Computed values

compound, space group, case, method, result, measured
Pd4CuGaAs, No. 123, -, r²SCAN, imaginary dielectric function ε2 (interband only) at 0.5 eV 45; imaginary dielectric function ε2 (interband only) at 0.75 eV 48; imaginary dielectric function ε2 (interband only) at 1 eV 35; imaginary dielectric function ε2 (interband only) at 1.25 eV 23; imaginary dielectric function ε2 (interband only) at 1.5 eV 21; imaginary dielectric function ε2 (interband only) at 2 eV 17, -
Ac2MgNbO6, No. 14, -, r²SCAN, E_above_hull 25 meV/atom; atomization energy per atom 6.55 eV atom⁻¹; crystallographic density Dx 8.26 g/cm³; formation energy per atom including spin-orbit coupling -3.322 eV atom⁻¹, -
Rb4IO6, No. 167, -, r²SCAN, nearest-neighbour I–O distance 1.89 Å; nearest-neighbour Rb–O distance 2.80 Å, -
Fe6AlSi5, Immm, -, r²SCAN, R at λ = 450 nm 43 %; R at λ = 550 nm 50 %; R at λ = 633 nm 44 %; R at λ = 650 nm 44 %, -
K3At2Cl, P-3m1, -, r2SCAN+rVV10, hole eff. mass (ab plane) 1.4 m_0, -
MnCoP6, No. 12, -, r²SCAN, modulus of the cobalt nuclear quadrupole coupling e²Qq/h 22.7 MHz; maximum cobalt nuclear quadrupole resonance (NQR) frequency 4.85 MHz, -
Ti4NiGa3, No. 25, -, r²SCAN, "plasma frequency ωp 3.22 eV; vF,rms 2.94 ×10⁵ m/s; figure of merit ρ0λ 14.8 ×10⁻¹⁶ Ω m²; plasma frequency along the direction where it is lowest 1.47 eV; maximum plasma frequency 4.84 eV; resistivity × MFP along the best axis 6.88 ×10⁻¹⁶ Ω m²", -
Sr8ZnBi5, I-4, -, r2SCAN+rVV10, product of resistivity and electron mean free path along the least favourable axis 288 ×10⁻¹⁶ Ω m²; spin polarization P of the electric current 100 %, -
Rb2AuVS4, Fddd, -, r2SCAN+rVV10, nearest-neighbour V–S distance 2.18 Å; nearest-neighbour Au–S distance 2.46 Å; nearest-neighbour Rb–S distance 3.30 Å, -
V3Mo3Si2, Pmm2, -, r²SCAN, "lightness (L*) 82; CIE 1976 a* coordinate 0.00; CIELAB b* 2; CIE 1976 a,b chroma 2", -
PdAuBi6, R-3, -, r2SCAN+rVV10, "lightness (L*) 89; CIE 1976 a* coordinate 0.00; CIELAB b* 1; CIE 1976 a,b chroma 1", -
Y6P5Te, No. 12, -, r²SCAN, product of resistivity and electron mean free path along the least favourable axis 38.7 ×10⁻¹⁶ Ω m², -
TlAgTiBr6, P312, -, r2SCAN+rVV10, calculated band gap 0.82 eV, -
LaAg2Br5, No. 15, -, r2SCAN+rVV10, nearest-neighbour Ag–Br distance 2.73 Å; nearest-neighbour La–Br distance 2.91 Å, -
Mg3Ni9GeC2, No. 164, -, r²SCAN, imaginary dielectric function ε2 (interband only) at 3 eV 8.1; imaginary dielectric function ε2 (interband only) at 5 eV 5.6, -
beta-Tl, -, -, r²SCAN, ε′(633 nm) -16; imaginary part of the dielectric function at 633 nm 18, -
LiMnIn4Se8, R3m, -, r2SCAN+rVV10, mean atoms-in-molecules (AIM) basin volume for Li 3.8 Å³; mean atoms-in-molecules (AIM) basin volume for Mn 11.7 Å³; mean atoms-in-molecules (AIM) basin volume for In 17.9 Å³; mean atoms-in-molecules (AIM) basin volume for Se 32.6 Å³, -
La12InSi5, Immm, -, r²SCAN, mean atoms-in-molecules (AIM) basin volume for La 29.7 Å³; mean atoms-in-molecules (AIM) basin volume for In 47.4 Å³; mean atoms-in-molecules (AIM) basin volume for Si 30.3 Å³, -
La2HfRh4Ge3, No. 115, -, r²SCAN, cell volume per atom 19.2 A^3/atom, -
C6H7NO2S, No. 7, -, r2SCAN+rVV10, mean Bader charge on carbon atoms -0.06 e; mean Bader charge on hydrogen atoms 0.20 e; mean Bader charge on oxygen atoms -1.40 e; mean Bader charge on nitrogen atoms -1.40 e; mean Bader charge on sulfur atoms 3.19 e, -
La3Co13B2, No. 191, -, r²SCAN, volume magnetization μ0M 0.79 T; degree of spin polarisation at the Fermi energy -62 %, -
NdOs2Si2, No. 139, -, r²SCAN, electric field gradient Vzz at Si 2.56 ×10²¹ V/m²; η of the EFG at Si 0.00, -
Sr3SbBO3, No. 194, -, r²SCAN, hole eff. mass (ab plane) 3.1 m_0; effective mass of holes in the c direction 5.0 m_0, -
RbTlMoS4, No. 63, -, r2SCAN+rVV10, energy offset between the first and second valence bands 0.50 eV, -
Zr9Pd11, No. 87, -, r²SCAN, imaginary dielectric function ε2 (interband only) at 3 eV 12; imaginary dielectric function ε2 (interband only) at 5 eV 11, -
La3CS2, No. 70, -, r²SCAN, electric field gradient Vzz at C 0.18 ×10²¹ V/m²; η of the EFG at C 0.01, -
Cs2PbHgO4, No. 5, -, r²SCAN, per-atom electron population of the occupied Hg(5d) states 9.7; barycentre of the filled part of the Hg 5d band referenced to the valence band edge Ev -5.24 eV; per-atom electron population of the occupied O(2p) states 5.0; barycentre of the filled part of the O 2p band referenced to the valence band edge Ev -1.32 eV, -
ordered Hf0.5Ti0.5As, No. 164, -, r²SCAN, Fermi-level density of states 0.38 per eV per atom, -
Mn5Si2O10, No. 14, -, r2SCAN+U, electric field gradient Vzz at Si -1.23 ×10²¹ V/m²; η of the EFG at Si 0.27, -
Ag2VO2(AsO4), No. 2, -, r²SCAN, formation energy -1.42 eV atom⁻¹, -
Li2GeO3, No. 12, -, r2SCAN shifted to the HSE06 gap, static refractive index n(0) 1.78; high-frequency relative permittivity 3.16; 589 nm refractive index 1.80; long-wavelength refractive-index anisotropy 0.036; birefringence (λ = 589 nm) 0.038; Abbe number Vd 64, "Li2GeO3 (orthorhombic, Cmc21): refractive index = 1.73 (at 589 nm, single value)"
Cr3RuIr4, No. 51, 99Ru Mössbauer resonance, r²SCAN, ruthenium isomer shift referenced to metallic ruthenium -0.03 mm/s; e²qQ for Ru -0.26 mm/s; electric field gradient Vzz at Ru -3.30 ×10²¹ V/m²; η of the EFG at Ru 0.15, -